DFT results

Task: estimate the DFT-r2SCAN result for Pd3P2O8 (space group P-1, No. 2).
Answer: hole effective mass (harmonic mean over directions) 3.085 m_e, arithmetic mean of the Voigt and Reuss shear moduli 29.29 GPa, E_VRH 74.58 GPa, Voigt-Reuss-Hill Poisson ratio ν_VRH 0.273 and polycrystalline P-wave velocity 4.440 km s⁻¹

Task: estimate the revTPSS result for La2Sn2O7 (space group Fd-3m) (-2% uniaxial strain along [001]).
Answer: volume 14.0 Å^3/atom

Task: estimate the PET-OMat-S (machine-learned potential) result for In8Al (space group I4/mmm, No. 139).
Answer: elastic stiffness constant C11 56.25 GPa, elastic stiffness constant C12 30.00 GPa, elastic stiffness constant C13 36.05 GPa, elastic stiffness constant C33 43.52 GPa and elastic stiffness constant C44 15.65 GPa

Task: estimate the DFT-HSE06 result for calcite-type aluminium orthoborate (remark: doubtful: two programs disagree under PBEsol).
Answer: refractive index at a wavelength of 193 nm 1.798 and extinction coefficient k at 193 nm 0.000

Task: estimate the rev-vdW-DF2 result for VSTe (space group R-3m, No. 166).
Answer: volume 21.2 Å^3/atom

Task: estimate the PET-OMat-S (machine-learned potential) result for VMnIrRh (space group Pmmm, No. 47) (+3% isotropic strain within the (001) plane).
Answer: strain energy 23.91 meV per atom and ⟨σ∥⟩ (tension positive) 9.091 GPa

Q: What does WC give for MgY2Zn2Cd2 (space group P-1) (P-1 order with 43% unlike pairs)?
A: The DOS near EF (about ±0.4 eV) is 0.624 states/eV per atom.

Task: estimate the DFT-r2SCAN result for V5Te4 (space group I4/m, No. 87) (pressure: 6 GPa) (remark: doubtful: the run may have ended in a false, metastable or unconverged electronic or spin state).
Answer: magnetic moment 0.10 μB per atom

Task: estimate the DFT-r2SCAN result for HfZrTi2Cr2Ru2 (space group P-4m2, No. 115) (remark: doubtful).
Answer: volume 16.0 Å^3/atom

Task: estimate the PET-MAD-S 1.6+D3(BJ) (machine-learned potential) result for RaSnCl6 (space group R-3).
Answer: bulk modulus 24 GPa

Q: What does DFT-r2SCAN give for Bi2GaS4I (space group C2/m) (on the lattice of Bi2InS4I)?
A: The hole effective mass (harmonic mean over directions) is 0.875 m_e.

Q: What does PBEsol0 give for Tl3ErV2O8 (space group P-3m1, No. 164)?
A: The magnetic moment is 0.21 μB per atom.